DFT results

[ωB97M-V//r2SCAN+rVV10] (110) diamond surface with H coverage, reaction H(g) + H* → H2(g) (abstraction by a radical) at a surface C atom, lateral cell area of 1.07 nm² (remark: not checked against measurements): adsorption energy of the reactant before it reacts (negative values mean binding) = 0.10 eV, energy change on going from the separated reactants to the separated products = -0.22 eV, product-complex energy relative to the separated reactants (products adsorbed, not yet desorbed) = -0.32 eV, desorption energy of the gaseous product = 0.10 eV
[LAK on r2SCAN geometries] amorphous In2O3, In atom (bonded to 5 O; 3.44 Å from the defect) at interstitial H (charge -1; as a hydroxyl; nearest metals In at 2.6 Å, In at 2.7 Å, In at 2.9 Å, In at 3.2 Å and In at 3.2 Å) (remark: such values missed their lab check, which had only other elements; a learned potential made the glass; metals trap two of the electrons, and in HSE06 such forms are almost never as stable as charge +1; includes a lasting rearrangement of the glass): QCC C_Q for In-115 = 112 MHz